HSE06 on r2SCAN geometries gives an O atom (bonded to 2 In and 1 Ga at 1.84 to 2.14 Å) in amorphous phase of In-Ga-Zn-O with 1:2:1 cation stoichiometry (quenched sample no. 8, free of defects) (remark: such values missed their lab check; a learned potential made the glass) a ¹⁷O quadrupole coupling constant (C_Q) of 4.76 MHz.
r2SCAN predicts that an O atom (bonded to 1 In and 2 Zn; 2.82 Å from the defect) at interstitial H (charge +1; as a hydroxyl; nearest metals Ga at 2.4 Å, Zn at 2.5 Å, Ga at 2.8 Å, Zn at 2.9 Å and Ga at 3.1 Å) in amorphous phase of In-Ga-Zn-O with 3:2:1 cation stoichiometry (remark: such values missed their lab check; a learned potential made the glass) has a ¹⁷O quadrupole coupling constant (C_Q) of -4.37 MHz and an EFG tensor asymmetry of 0.73.
r2SCAN+rVV10 gives the etch step *AlF + *O + HF(g) + H2O(g) → *AlF-F + *O-H + H2O(g) (HF splitting its H-F bond over AlF and O, with H2O as the proton's relay) on a-Al2O3 (7.2 F/nm²) (at a site with one Al, initially bonded to F at 1.78 Å and to O at 1.80, 1.88, 1.88 and 1.88 Å, 1.11 nm² cell) (remark: not checked against measurements; a barrierless path may exist; a higher saddle may lie on the way; a lower path may exist; a surface atom is also pulled from its site; one patch of a glass that a learned potential made; one site of one small amorphous model; the saddle covers only a later part of the step; the saddle covers only part of the step; the surface is metastable, as it has a lower form) a reverse barrier from the adsorbed products of 0.06 eV.
LAK on r2SCAN geometries predicts that a Zn atom (neighbours O at 1.92, 1.93 and 1.94 Å; H at 1.64 Å; nearest metal In at 2.92 Å; 1.64 Å from the defect) at an O vacancy holding one H (charge +1; as H on metal; the missing O was bonded to 2 In and 1 Zn; nearest metals Zn at 1.8 Å, In at 2.0 Å, In at 2.3 Å, In at 3.2 Å and Zn at 3.5 Å) in non-crystalline In-Zn oxide of metal composition In:Zn = 1:2 (remark: such values missed their lab check; a learned potential made the glass; the sign means little, as η is near 1) has a C_Q (e²qQ/h) of ⁶⁷Zn of 10.1 MHz and an EFG tensor asymmetry of 0.99.
ωB97M-V/SMD//B3LYP-D4 predicts that HCl-induced Ge–N bond rupture in the oxidized germanium nitride surface model GeF3-NHGe(OH)3 under aqueous conditions (associative mechanism, 3 additional explicit waters, preformed etchant complex at 1 mol/L) (remark: this method missed its lab check; the change with temperature is unreliable; rough, as its top isn't a saddle) has a Gibbs free energy barrier at 80 °C (largest rise from the reactants or any preceding minimum) of 52.8 kJ mol⁻¹ and a log10 of the Eyring rate constant per bond (s⁻¹) at 80 °C and 1 M preassociated etchant of 5.1.
transition-state theory with Eckart tunneling on PBE0-D3(BJ)//ωB97X-D3(BJ) gives the gas-phase ligand exchange GaF3 + GeH4 → GaHF2 + GeH3F (remark: not checked against measurements) a log₁₀[k_∞(100 °C)/(cm³ molec⁻¹ s⁻¹)] of -16.1, a log₁₀[k_∞(200 °C)/(cm³ molec⁻¹ s⁻¹)] of -15.4, a log₁₀[k_∞(300 °C)/(cm³ molec⁻¹ s⁻¹)] of -14.8 and a log₁₀[k_∞(400 °C)/(cm³ molec⁻¹ s⁻¹)] of -14.4.
HSE06 gives tin incorporated on the silicon sublattice neighboring the sodium interstitial (Sn_Si–Na_i) in alpha-quartz SiO2 (most favourable atomic arrangement for each defect charge) (remark: the supercell may bias an open shell's anisotropy; depends on the cell's size; not checked against measurements) a minimum principal component of the elastic dipole tensor for q = 0 (positive = expansive) of 1.2 eV, an intermediate eigenvalue of the elastic dipole tensor in charge state 0 (positive for lattice expansion) of 4.6 eV and a largest eigenvalue of the defect force-dipole tensor at charge 0 (positive when the defect expands the lattice) of 20.3 eV.
DD-PBE0 on HSE06 geometries predicts that nitrogen incorporated on the oxygen sublattice neighboring tantalum incorporated on the zirconium sublattice (NO–TaZr) in monoclinic ZrO2 (charge +1, spin 1/2, on the O site with 3 Zr at a mean 2.09 Å, about C1 symmetry, nucleus: Ta with 6 O at 1.93 to 2.20 Å and 1 N at 2.03 Å, part of the defect, 2.03 Å from the atom with the most spin) (remark: transition-metal guests' couplings missed their lab check; this charge is never the stable one; the PAW potential made test molecules' isotropic parts too large; the isotropic part lacks core polarization) has a ¹⁸¹Ta isotropic hyperfine constant a of -69.3 MHz.